Q: What does r2SCAN+rVV10 give for AlMn2Ni (#51)?
A: The net spin moment is 0.0 Bohr magnetons per atom.

Task: estimate the r²SCAN result for As2Be2LiNa (#194).
Answer: net spin moment 0.0 Bohr magnetons per atom

Q: What does r²SCAN give for CoN2OSr3 (#123)?
A: The net spin moment is 0.0 Bohr magnetons per atom.

Task: estimate the r²SCAN result for Ni4NpSi (#65) (remark: the magnetic order is undecided).
Answer: net spin moment 0.6 Bohr magnetons per atom

Task: estimate the r2SCAN+U result for FeO8RuSr4 (#65).
Answer: net spin moment 0.0 Bohr magnetons per atom

Q: What does r²SCAN give for SmPO4 (samarium(III) phosphate) (#180) (remark: 4f moments left out)?
A: The net spin moment is 0.0 Bohr magnetons per atom.

Q: What does HSEsol give for KNa2Sb3Zn3 (#187)?
A: The net spin moment is 0.0 Bohr magnetons per atom.

Q: What does r2SCAN+U give for F6MnRb4 (#139)?
A: The net spin moment is 0.0 Bohr magnetons per atom.

Task: estimate the r2SCAN+U result for CsF5Fe (#123).
Answer: net spin moment 0.0 Bohr magnetons per atom

Q: What does r2SCAN+U+rVV10 give for Br2HTlV (#31)?
A: The net spin moment is 0.0 Bohr magnetons per atom.

Q: What does r2SCAN+U give for NiCoF5 (Cc)?
A: The net spin moment is 0.0 Bohr magnetons per atom.

Task: estimate the r²SCAN result for GeNa2O4Zn (#7).
Answer: net spin moment 0.0 Bohr magnetons per atom

Task: estimate the r²SCAN result for NbReSi4 (#123).
Answer: net spin moment 0.0 Bohr magnetons per atom

Task: estimate the r2SCAN+rVV10 result for IrRhSn2Ta2 (#115).
Answer: net spin moment 0.0 Bohr magnetons per atom

Q: What does r²SCAN give for V5W7Os4 (P2)?
A: The net spin moment is 0.0 Bohr magnetons per atom.

Task: estimate the r2SCAN+D4 result for α-hydrogen iodate.
Answer: net spin moment 0.0 Bohr magnetons per atom

Q: What does GGA-PBE give for Mn2Si (#164)?
A: The net spin moment is 0.0 Bohr magnetons per atom.

Q: What does vdW-DF3-opt2 give for LiDyS2 (P-3m1) (remark: 4f moments left out)?
A: The net spin moment is 0.0 Bohr magnetons per atom.

Q: What does r2SCAN+U give for Cr2F12K4Sc (#74)?
A: The net spin moment is 0.0 Bohr magnetons per atom.

Q: What does r2SCAN+U give for Co2F12K5 (#12) (remark: the magnetic order is undecided)?
A: The net spin moment is 0.2 Bohr magnetons per atom.

Q: What does r²SCAN give for CCa2N (#12)?
A: The net spin moment is 0.0 Bohr magnetons per atom.

Q: What does r²SCAN give for LaBS3 (Pna21)?
A: The net spin moment is 0.0 Bohr magnetons per atom.

Q: What does GGA-PBE give for B4Os2PrRe2 (#81) (remark: 4f moments left out)?
A: The net spin moment is 0.0 Bohr magnetons per atom.

Task: estimate the r²SCAN result for AlPdRuSc (#216).
Answer: net spin moment 0.0 Bohr magnetons per atom